Task: estimate the DFT (r2SCAN) result for cubic ZnCu2Zr3 (#227).
Answer: superconducting temperature at other mu star (0.10) 8.5 K and superconducting temperature at other mu star (0.16) 5.8 K

Task: estimate the DFT (r2SCAN) result for Au.
Answer: superconducting temperature at other mu star (0.10) 0.00 K and superconducting temperature at other mu star (0.16) 0.00 K

Q: What does PBEsol with spin–orbit coupling give for La2PtAuAl6 (P4mm)?
A: The superconducting temperature at other mu star (0.10) is 0.41 K and the superconducting temperature at other mu star (0.16) is 0.00 K.

Q: What does DFT (r2SCAN) give for AlB2-type TiB2 (#191)?
A: The superconducting temperature at other mu star (0.10) is 0.00 K and the superconducting temperature at other mu star (0.16) is 0.00 K.